Cd3Zn2Se5 (Cm) by HSE → bulk modulus 54 GPa
rhombohedral iridium platinum telluride IrPtTe6 (R-3) by GGA-PBEsol → bulk modulus 83 GPa
tetragonal GeC3 (P-4m2) by GGA-PBEsol → bulk modulus 272 GPa
orthorhombic Ru-Rh-Al compound RuRh5Al6 (Immm) by PET-OMat-S (machine-learned potential) → bulk modulus 193 GPa
orthorhombic Co-Ni-Cu compound Co5NiCu10 (Amm2) by EAM (force field) → bulk modulus 129 GPa
monoclinic Cu2AgAuGa4O8 (C2/m) by MACE-MPA-0 (machine-learned potential) → bulk modulus 127 GPa
rhombohedral MgPb3S2Se2 (R-3m) by PET-OMat-S (machine-learned potential) → bulk modulus 52 GPa
hexagonal yttrium nickel arsenide Y2NiAs2 (P63/mmc) by PET-OMat-S (machine-learned potential) → bulk modulus 92 GPa
monoclinic PbCd3Se3S (Cm) by r²SCAN → bulk modulus 34 GPa
monoclinic In3Al2Ga2P2As5 (Cm) by N12 → bulk modulus 68 GPa
Ge4Sn3Si3C6 (Cm) by PET-MAD-S 1.6 (machine-learned potential) → bulk modulus 129 GPa
Mn4CoPd2Ni (I4/mmm) by MACE-MPA-0 (machine-learned potential) → bulk modulus 163 GPa
Fe2PtCo6 (C2/m) by EAM (force field) → bulk modulus 174 GPa
cubic BaSrCoVO6 (F-43m) by GGA-PBEsol → bulk modulus 186 GPa
monoclinic NaH2I (P21/m) by PET-MAD-S 1.6+D3(BJ) (machine-learned potential) (remark: doubtful) → bulk modulus 10 GPa
monoclinic Mg2Si2P3As (C2) by MACE-MPA-0 (machine-learned potential) → bulk modulus 81 GPa
rhombohedral Ca-La compound Ca4La (R-3m) by PET-OMat-S (machine-learned potential) → bulk modulus 18 GPa
monoclinic Sc2Zr2Se5S (Pm) by GGA-PBEsol → bulk modulus 47 GPa
rhombohedral Ga6Al2P5Sb3 (R3m) by GGA-PBEsol → bulk modulus 67 GPa
Ta2Mn3Si (P63/mmc) by PET-OMat-S (machine-learned potential) → bulk modulus 201 GPa
tetragonal Zr-Ti-Fe-Cu compound ZrTi5Fe4Cu2 (I4/mmm) by PET-OMat-S (machine-learned potential) → bulk modulus 143 GPa
Sr4Zn4Bi3AsF4 (I4mm) by SevenNet-0 (machine-learned potential) → bulk modulus 46 GPa
monoclinic lithium tantalum niobium oxide Li2Ta5NbO16 (Pc) by GGA-PBEsol → bulk modulus 113 GPa
rhombohedral Au-Cu-Ag-Sn compound Au6CuAgSn6 (R3) by PET-OMat-S (machine-learned potential) → bulk modulus 56 GPa